{"compound": "cesium strontium tungsten oxide Cs2Sr2W3O12", "space_group": "P2_13", "method": "DFT (r2SCAN)", "ρ_calc [g/cm3]": 4.60, "E_compound − E_competing phases [meV/atom]": 51, "E_coh [eV atom⁻¹]": 5.96}
{"compound": "inverse perovskite Sr3SnO", "method": "DFT (r2SCAN)", "average volume per atom [Å³ per atom]": 27}